First-principles data

| crystal | space group | case | functional | remark | result |
|---|---|---|---|---|---|
| sodium aluminum silicide (NaAlSi) | P4/nmm, #129 | (100)-oriented surface, 4.1 Å thick film | r²SCAN | - | electron affinity 2.66 eV |
| (0001)-oriented intermetallic Mn3Ir surface | P6_3/mmc, #194 | 6.0 Å thick film | LDA | doubtful | work function 5.05 eV |